Task: estimate the HSE06 result for interstitial Ti in 4H-SiC [P63mc] (4H polytype, charge +1, spin 3/2, about C3v symmetry, nucleus: C with 4 Si at 1.86 to 1.89 Å, 3.94 Å from the atom with the most spin, mean of 3 alike).
Answer: ¹³C hyperfine tensor eigenvalue with the smallest absolute value 4.25 MHz, principal ¹³C hyperfine coupling constant of intermediate magnitude 4.43 MHz, largest-magnitude principal value of the ¹³C hyperfine tensor 5.28 MHz and core contribution to A_iso(¹³C) 0.01 MHz